Simulation summary

compound	space group	case	theory	remark	result
amorphous indium gallium oxide with an atomic In:Ga ratio of 1:1	-	Ga atom (bonded to 5 O; 2.95 Å from the defect) at an O vacancy holding two H (charge 0; as two H on metals; the missing O was bonded to 1 In and 2 Ga; nearest metals Ga at 1.9 Å, Ga at 2.0 Å, In at 2.2 Å, In at 3.2 Å and Ga at 3.2 Å)	r2SCAN	such values missed their lab check; a learned potential made the glass	C_Q (e²qQ/h) of ⁷¹Ga -11.4 MHz; EFG asymmetry parameter η 0.77
loss of F⁻ from ReF2 on gas-phase electron attachment to leave neutral ReF	-	-	CCSD(T)//ωB97X-D3(BJ)	not checked against measurements; a ground state's spin is unsure	thermochemical threshold Eth(0 K) 1.99 eV
first transition state in the aqueous oxidation of the Si-Si bond of SiH2(OH)-Si(SiH3)3 (a cluster model of silicon) by HO2⁻	-	3 further explicit waters, etchant at 1 mol/L, multistep oxidation; at this point: Si-O forms	ωB97M-V/SMD//B3LYP-D4	-	WBI of the Si–Si bond to the leaving group 0.93; partial charge on the central Si from IAO population analysis 0.89 e; IAO charge q(Si) of the leaving atom -0.22 e; Wiberg index for the partially formed Si-O bond 0.15
Nb(110) with 4.9 Cl/nm² on the terrace	-	etch step *NbCl4 + *Cl → NbCl5(g) (the Nb is an adatom, and takes Cl from the terrace), 1.23 nm² supercell	r²SCAN+rVV10	not checked against measurements; its electronic state is in doubt	energy of reaction forming the adsorbed product, lowest-energy structure found 0.70 eV; ΔE_des of the volatile product from its most stable adsorbed configuration located 5.96 eV
Cl substituting for Cu at the coincidence interface of Al-terminated θ-CuAl2(001) with two sheets of graphene	-	1.08 nm² per solute atom, 3:20 coincidence of surface unit cells, 15° in-plane rotation, strain in graphene of 3.5% and -0.4%	rev-vdW-DF2	the same calculation in r2SCAN missed its lab check; an idealized interface, with no sites tried inside the graphene	solute-induced change in the work of separation per solute atom in the Rice-Wang model, solute on the CuAl2 side after fracture (negative = embrittling) -0.50 eV
the reaction WF2* + H* → WF* + HF* on Si-terminated tetragonal WSi2(112)	-	-	optB88-vdW//rev-vdW-DF2	the same calculation in rev-vdW-DF2 missed its lab check; the saddle is only one stage's, and another may be higher; DFT didn't follow the whole path	barrier height from the separately adsorbed reactants 1.29 eV
amorphous Si3N4 with 4.3 NH2 and 4.3 NH per nm²	-	reaction [C5H7O2]* + Mo(cht)(CO)3 → [C5H7O2]Mo(cht)(CO)2* + CO (Mo(cht)(CO)3 = tricarbonyl(cycloheptatriene)molybdenum) at a full inhibitor layer of acetylacetone (enol) (bound by Hacac + NH2* → C5H7O2* + NH3; 3.4 per nm²), less one molecule per cell,, 1.16 nm² cell	r²SCAN+rVV10	not checked against measurements; its edge-sharing tetrahedra may be unusually reactive; one patch of a glass that a learned potential made; the slab has a lower form	reaction energy before product desorption, relative to the separated reactants 0.30 eV; reaction energy between isolated reactants and isolated products 0.48 eV
amorphous WO3, OH coverage 4.1 nm⁻² (native WOx model)	-	MoCl5 adsorbed, surface cell area 1.46 nm²	r²SCAN+rVV10	one patch of a glass that a learned potential made	d(Mo_ads–O_surf), shortest 1.78 Å; d(Cl_ads–W_surf), shortest 2.46 Å; d(Cl_ads–H_surf), shortest 2.29 Å; maximum Mo-Cl bond elongation upon adsorption 17 %; net Bader charge of the adsorbed molecule -0.25 e
cation-deficient wurtzite ZnO with 2.08% of cation sites vacant to compensate Ga on 4.17% of cation sites	-	unstressed single-domain crystal, disorder represented by a single Zn45Ga2O48 quasirandom cell	r²SCAN+rVV10	-	clamped-ion piezoelectric coefficient e33 -0.66 C/m²; ion-relaxation contribution to e33 1.97 C/m²; clamped-ion elastic stiffness constant c33 310 GPa
[Ga(C3H6NO3)(H2O)4]²⁺(aq)	-	octahedral, singlet, ligand bound by 1 amine N and 1 carboxyl O, protonated at alcohol O; ligand, in any protonation state: L-serinate	B3LYP-D4/C-PCM with no outer waters	-	length of the O–H bond to the most positive H atom 0.974 Å; E_ZPE 542.2 kJ/mol; co-ordination number of the gallium centre 6
NbC	Fm-3m	Mo migration by the vacancy mechanism, on Nb's site, paired with a vacancy of Nb	r2SCAN	-	net Bader charge of the Mo atom in the transition state 1.35 e; magnetic moment of Mo at the transition state 0.0 μB; V_rel (saddle point) 3.5 Å³; shortest Mo-C interatomic distance at the saddle point 2.07 Å; shortest Mo-Nb interatomic distance at the saddle point 2.67 Å
aq. reaction producing CH3COOH + Si(OSiH3)4 from CH3C(O)OOH + Si(SiH3)(OSiH3)3	-	non-ionized species at 1 mol·L⁻¹ in pure water, solvent not modeled explicitly	LC-ωPBE-D3(BJ)/SMD//B3LYP-D4	checked against only a few measurements	reaction free energy at 25 °C -538.1 kJ/mol
reaction in which peracetic acid oxidizes the Si–Ge bond of the SiGe model cluster Si(OH)3–GeH3 in water	-	explicit solvation by 3 extra waters, 1 molar etchant, oxidation in more than one elementary step	LC-ωPBE-D3(BJ)/SMD//B3LYP-D4	this method missed its lab check	G(reactant complex) − G(separated reactants) at 25 °C 21.6 kJ/mol; ΔG at 25 °C from the separated reactants to the first transition state (Si–O bond formation with hydrogen transfer) 89.2 kJ/mol; ΔG for forming the first intermediate, an adduct, from the separate reactants at 25 °C 70.1 kJ/mol; ΔG of the second intermediate vs. separated reactants (adduct, 25 °C) 49.4 kJ/mol; Gibbs energy of the third transition state relative to the separated reactants (Ge-O forms, Si-Ge breaks, O-O breaks and H transfer, 25 °C) 91.7 kJ/mol; Gibbs free energy of the product complex relative to the separated reactants at 25 °C -460.2 kJ/mol
Pt (111), bare	-	reaction Hf(NMe2)4 → Hf(NMe2)3* + NMe2* (Hf(NMe2)4 = tetrakis(dimethylamido)hafnium), A = 1.07 nm², P = 10 Pa	transition-state theory on rev-vdW-DF2//r²SCAN+rVV10	this method missed its lab check on sticking probabilities; a higher saddle may lie on the way; crowded by its periodic images; its electronic state is in doubt; with estimated vibrations	decadic logarithm of the rate coefficient in s⁻¹ for reaction out of the adsorbed state at 250 °C 3.7
gaseous LaO(OH)⁻	-	doublet, anion of: hydroxooxolanthanum	ωB97X-D3(BJ)	-	center-to-ligand d_min(La–O) 1.967 Å; longest center-to-ligand La–O distance 2.279 Å; O–La–O angle 110 deg
B2 CuPd	Pm-3m	-	RPBE	not checked against measurements	electron-phonon coupling strength λ 0.102; transport e-ph coupling strength λtr 0.153; logarithmically averaged phonon energy ħω_log 11.8 meV
reaction of adsorbed Cp with adsorbed atomic O to form adsorbed cyclo[CCHCHCHCH] and adsorbed OH on Mo(321)	-	-	RPBE//rev-vdW-DF2	-	barrier height from the separately adsorbed reactants 1.09 eV
Ru (0001), bare	-	reaction RuCpEt(CO)2 → Ru(C5H5)Et(CO)* + CO* (RuCpEt(CO)2 = dicarbonyl(cyclopentadienyl)(ethyl)ruthenium) at a full inhibitor layer of (dimethylamino)trimethylsilane (bound by SiMe3(NMe2) → SiC5H14N* + ½ H2; 1.9 per nm²), A = 1.57 nm², P = 10 Pa	transition-state theory on r²SCAN+rVV10	not checked against measurements; from a constrained structure, not a true saddle; the inhibitors move aside, over an unknown barrier; the top may be a constrained point on the way into the layer; with estimated vibrations	log10 of the net rate per site in s⁻¹ at 150 °C, ignoring competing reactions -1.9; log10 of the net rate per site in s⁻¹ at 250 °C, ignoring competing reactions -2.0; log10 of the net rate per site in s⁻¹ at 350 °C, ignoring competing reactions -1.9
orthorhombic Hf3As2	Pnma	r²SCAN geometry, b < c < a setting	HSE06	-	areal ballistic conductance for transport normal to the (111) plane 0.220 ×10¹⁵ S/m²
orthorhombic Pca2₁ HfO2 with Ce on 6.25% of cation sites, the dopants ordered in consecutive neighbouring cation planes perpendicular to the polar phase's b axis	-	fully relaxed Hf30Ce2O64 supercell	r2SCAN	not checked against measurements	bulk modulus K (VRH) 216 GPa; shear modulus G (VRH) 112 GPa
gas-phase dissociation GeCl3(OMe) → GeCl2(OMe) + Cl	-	-	PBE0-D3(BJ)//ωB97X-D3(BJ)	not checked against measurements	bond dissociation energy at 0 K 3.81 eV
monoclinic Al7ScN8	Cm	indium at the aluminum position (In(Al)), chemically ordered alloy, 2a site, 4 N neighbors, mean bond length 1.91 Å	r2SCAN	-	nearest-neighbor In-N distance (charge state 0) 2.08 Å; off-center displacement of In (charge state 0) 0.03 Å; nearest-neighbor In-N distance (charge state -1) 2.14 Å; off-center displacement of In (charge state -1) 0.18 Å; nearest-neighbor In-N distance (charge state -2) 2.20 Å; off-center displacement of In (charge state -2) 0.17 Å
SiOCH model surface of methylated a-SiO2 (2.8 Si-CH3/nm², 1.4 OH/nm²)	-	reaction RuCpEt(CO)2 → Ru(C5H5)Et(CO)* + CO (RuCpEt(CO)2 = dicarbonyl(cyclopentadienyl)(ethyl)ruthenium), surface cell area 1.45 nm²	HSE06-D3(BJ)//r²SCAN+rVV10	not checked against measurements; one patch of a glass that a learned potential made; the slab may have a lower form	reaction energy before product desorption, relative to the separated reactants 1.17 eV; reaction energy between isolated reactants and isolated products 1.38 eV; reaction energy for desorption of the gaseous product 0.21 eV
an isolated pair of neutral Al and Y atoms	-	lowest electronic state found, relative to the separate atoms	scalar-relativistic LDA	not checked against measurements	interaction energy at a separation of 0.5 Å 1035.1 eV; interaction energy at a separation of 0.6 Å 579.2 eV; interaction energy at a separation of 0.7 Å 347.0 eV; interaction energy at a separation of 0.8 Å 224.1 eV; interaction energy at a separation of 0.9 Å 152.5 eV; interaction energy at a separation of 1 Å 104.5 eV
electron-induced ion-pair dissociation of gaseous GeCl2(PH3) into PH3⁺ and GeCl2⁻	-	-	CCSD(T)//ωB97X-D3(BJ)	not checked against measurements	thermochemical threshold Eth(0 K) 8.72 eV
bcc elemental mercury	-	at the r2SCAN equilibrium geometry	LAK	the lattice has imaginary phonons at 295 K in one or more functionals	average carrier speed at the Fermi level 11.4 ×10⁵ m/s
CH3C(CH3)C(CH3)CH3 on the Ru/Si-terminated CsCl-type RuSi(110) surface	-	-	detailed balance with unit sticking on optB88-vdW//rev-vdW-DF2	the same calculation in rev-vdW-DF2 missed its lab check on binding energies	log10 of the thermal desorption rate constant k_des in s⁻¹ at 200 °C 11.2; log10 of the thermal desorption rate constant k_des in s⁻¹ at 300 °C 12.5; log10 of the thermal desorption rate constant k_des in s⁻¹ at 400 °C 13.4
monoclinic zirconium oxide	-	vacancy on the zirconium sublattice (V(Zr)), charge -1, spin 1/2, about C1 symmetry, nucleus: Zr with 7 O at 2.03 to 2.29 Å, 3.13 Å from the atom with the most spin	r²SCAN on HSE06 geometries	the state is in doubt; the isotropic part lacks core polarization; in a test radical the isotropic part was over 25% off the all-electron value	b(⁹¹Zr) (axial hf coupling, A∥ = a + 2b) -0.65 MHz
Ir_Al in Al3Sc(111) (top surface layer, Al/Sc-terminated)	-	-	rev-vdW-DF2	-	Ir height above the topmost atoms of the clean surface -0.48 Å; off-site displacement of Ir 0.49 Å; nearest Ir–Al separation 2.64 Å; nearest Ir–Sc separation 2.66 Å; Bader charge on Ir -2.63 e; maximum host-atom displacement 0.17 Å
initially bare cubic TaN(100), after replacing 1.3 N per nm² by O	-	removal of one surface atom as TaO(g), 0.77 nm² supercell	rev-vdW-DF2//r²SCAN+rVV10	not checked against measurements; a rebuilt layer, which a real surface needn't reach; an upper bound; r2SCAN+rVV10's magnetism here may be an artefact; the starting surface has a lower form	E_rem, lowest value among the sites found, any ligands sourced from the surface 7.25 eV
monoclinic hafnium dioxide	-	gold at the hafnium position (Au(Hf)), charge 0, spin 1/2, about C1 symmetry, nucleus: O with 1 Au at 1.98 Å and 2 Hf at 2.09 to 2.13 Å, 2.77 Å from the atom with the most spin	HSE06	this charge is never the stable one	local p-channel spin population (PAW-sphere projection) 0.016 electrons
gas-phase dissociative electron attachment e⁻ + InH2(NHtBu) → InH2⁻ + NHtBu	-	-	r²SCAN-D4//ωB97X-D3(BJ)	not checked against measurements	thermochemical threshold Eth(0 K) 1.49 eV